Simulation summary

Formula & Symmetry & Theory & Result \\
\hline
cubic CrRuIrAl & F$\bar{4}$3m & r2SCAN meta-GGA & largest spin moment within a sphere 2.30 μB \\
monoclinic NaCo3H2P3O12 & C2/c, no. 15 & r2SCAN+U & largest spin moment within a sphere 2.67 μB; mean spin splitting in the top 1 eV of filled states 0.017 eV; mean spin splitting in the bottom 1 eV of empty states 0.001 eV; best other order less best altermagnet 0.0 meV per magnetic atom \\
U(PO4)F2 & Pmmn & r2SCAN+rVV10 & largest spin moment within a sphere 0.84 μB \\
triclinic Li$_{2}$Cu$_{5}$Si$_{4}$O$_{14}$ & P$\bar{1}$ & r2SCAN+U & largest spin moment within a sphere 0.73 μB \\
Ag2Fe(BO3)2 & P-1 & r2SCAN+U & largest spin moment within a sphere 4.01 μB \\
MnHPO3 & P21/c & r2SCAN+U & largest spin moment within a sphere 4.20 μB; mean spin splitting in the top 1 eV of filled states 0.009 eV; mean spin splitting in the bottom 1 eV of empty states 0.015 eV; best other order less best altermagnet 1.3 meV per magnetic atom \\
trigonal ScInIrO$_{6}$ & P$\bar{3}$1c & r2SCAN meta-GGA & largest spin moment within a sphere 1.07 μB \\
tetragonal MgCoSn & P4/nmm & r2SCAN meta-GGA & largest spin moment within a sphere 1.15 μB \\